First-principles data

| formula | space group | system | theory | remark | result |
|---|---|---|---|---|---|
| Ti5TaRu6 | Immm | neutral Ta antisite on the Ru site (next to 2 Ta and 6 Ti), 24-atom simulation cell | r²SCAN | doubtful: the average over energy may be far from the value at the Fermi level itself, and can even change the other way | density of states N(E) averaged over approximately E_F ± 0.4 eV 0.339 states/eV per atom |
| Zr2TiPt9 | P-3m1 | - | EAM (force field) | - | G_H 14.30 GPa; isotropic Young's modulus in the Voigt–Reuss–Hill (VRH) scheme 41.65 GPa; highest zone-center phonon frequency of the computed cell 224.6 1/cm; TiPt3–ZrPt3 mixing energy (Pm-3m endmembers as reference) -2.249 meV atom⁻¹; ν_H 0.456; longitudinal sound velocity v_l (polycrystalline) 3.289 km s⁻¹ |
| TaVO5 (100) surface | P4/n | t_film = 10.2 Å | r²SCAN | doubtful: the cell's symmetry or starting geometry may have kept it from a lower structure | VBM depth below vacuum 7.48 eV |
| FePd8Ni2 | C2/m | - | EAM (force field) | - | bulk modulus B_0 187 GPa |
| GaSiO3 | P-31m | - | HSE06 | - | mean atomic volume 11.4 Å³ per atom |
| CaPdF4 | I4/mcm | Sr at the Ca position, sublattice concentration 1/4 | HSE06 | - | computed electronic gap between occupied and empty levels 3.432 eV |
| Cu2CdGeTe4 | I-42m | Mo substituting for Cd, 1 in 5 | PET-OMat-S (machine-learned potential) | - | ΔE_sub 2.39 eV |
| SrMgAu2Ge2 (11-20) surface | P-3m1 | t_film = 4.4 Å | r²SCAN | - | nearest-neighbor distance averaged over all atoms 2.740 Å; slab thickness between the outermost nuclei 2.583 Å; minimum interatomic distance 2.581 Å |